Simulation summary

Q: What does r²SCAN give for Ga2AlB2As5 (11-20) (space group R3m) (slab thickness = 5.6 Å)?
A: The work function is 5.24 eV.

Task: estimate the r²SCAN result for a (100) film of PdAu4Ag3 (about 10 Å thick ({110} on the underlying tetragonal axes)).
Answer: work function 4.74 eV

Q: What does r2SCAN+SOC give for substitutional I on the S site (site 2 of 3) in a sheet of MoVS3Se (5.56% I doping) (remark: doubtful)?
A: The work function is 5.98 eV.

Task: estimate the r²SCAN result for a (11-20) film of BaSrCuGe (about 9 Å thick (on the ordered crystal's own axes), with La for the outermost Ba) (remark: doubtful).
Answer: work function 2.89 eV

Q: What does LDA give for the (010) surface of Ti3C2N (space group Immm) (10.6 Å film)?
A: The work function is 4.11 eV.

Q: What does PBEsol give for TiVAs (100) (space group P4/nmm) (slab thickness = 7.1 Å)?
A: The work function is 4.06 eV.

Task: estimate the MS-PBEl result for ordered MgIn0.8Al0.2 (110) (space group P4/mmm) (slab thickness = 9.0 Å).
Answer: work function 3.85 eV

Q: What does PBEsol give for Zr4GeC2As (11-20) (space group P-6m2) (slab thickness = 8.4 Å)?
A: The work function is 3.57 eV.

Task: estimate the PBEsol result for PdIn (001) (space group P213) (slab thickness = 10.4 Å).
Answer: work function 4.40 eV

Q: What does optPBE-vdW give for Mg5Pt6In (001) (space group Immm) (slab thickness = 6.3 Å)?
A: The work function is 4.46 eV.

Task: estimate the PBEsol result for a (10-10) film of LiYCu2P2 (about 14 Å thick).
Answer: work function 4.64 eV

Q: What does PBEsol give for LaIr4Ge6 (001) (space group I-42m) (slab thickness = 8.9 Å)?
A: The work function is 4.71 eV.

Q: What does r²SCAN give for a (110) film of Zr3Ti2Zn (about 9 Å thick, with V for the outermost Ti)?
A: The work function is 3.96 eV.

Task: estimate the HSE06 result for Sr3Ga4 (100) (space group Immm) (slab thickness = 4.3 Å).
Answer: work function 2.51 eV

Task: estimate the rev-vdW-DF2 result for SrRuGe3 (10-10) (space group P63/mmc) (slab thickness = 10.6 Å).
Answer: work function 3.78 eV

Task: estimate the HSE12s result for Zr6PtPd (100) (space group I4/mmm) (slab thickness = 11.7 Å).
Answer: work function 3.78 eV

Q: What does PBEsol+SOC give for Co2Pt2Ni3 (100) (space group C2/m) (slab thickness = 4.0 Å)?
A: The work function is 4.91 eV.

Q: What does r²SCAN give for a (001) film of HfIn2 (about 13 Å thick)?
A: The work function is 3.91 eV.

Q: What does GAM give for LaCu2InGe (100) (space group P4/nmm) (slab thickness = 8.5 Å)?
A: The work function is 3.71 eV.

Q: What does PBEsol give for Pd2Au3CuSn6 (10-10) (space group P-3m1) (slab thickness = 10.9 Å)?
A: The work function is 4.32 eV.

Task: estimate the r²SCAN result for InGa4Bi (11-20) (space group P6/mmm) (slab thickness = 7.1 Å).
Answer: work function 4.11 eV

Task: estimate the r²SCAN result for the (001) surface of CaRhSn2 (space group Cmcm) (3.7 Å film).
Answer: work function 4.33 eV

Q: What does HSE06 give for Pd7CuP2 (100) (space group I4/mmm) (slab thickness = 3.9 Å) (remark: doubtful)?
A: The work function is 4.68 eV.

Q: What does PBEsol give for Au6Cu5 (001) (space group Immm) (slab thickness = 11.8 Å)?
A: The work function is 5.00 eV.

Task: estimate the HSE06 result for MnP-type WP (010) (space group Pnma) (slab thickness = 9.7 Å).
Answer: work function 4.54 eV

Q: What does PBEsol give for CrRh2 (0001) (space group P63/mmc) (slab thickness = 12.7 Å)?
A: The work function is 4.68 eV.

Q: What does HSE06 give for Ru2IrSi3 (110) (space group P4/mmm) (slab thickness = 8.3 Å)?
A: The work function is 4.97 eV.

Task: estimate the HSE06 result for LaYNi4Sn2 (11-20) (space group P-6m2) (slab thickness = 6.5 Å).
Answer: work function 3.66 eV

Task: estimate the vdW-DF2 result for TiTaW2 (010) (space group Imm2) (slab thickness = 9.0 Å).
Answer: work function 4.90 eV

Q: What does HSE06 give for substitutional Te on the Br site in a sheet of LuOBr (25% Te doping) (remark: doubtful)?
A: The work function is 6.24 eV.

Task: estimate the r²SCAN result for the (110) surface of ZrRh5In4 (space group P4/mmm) (6.9 Å film).
Answer: work function 4.61 eV

Q: What does TM give for TiAlN2 (11-20) (space group R-3m) (slab thickness = 8.7 Å)?
A: The work function is 3.88 eV.